Computed values

[r2SCAN meta-GGA] B2Ti (P6/mmm, hexagonal), C_i center, most stable site, C next to 2 B, host B displaced off the lattice sites: nearest C–B separation = 1.36 angstrom, C–vacancy distance (vacancy on the nearest ideal B site) = 0.87 angstrom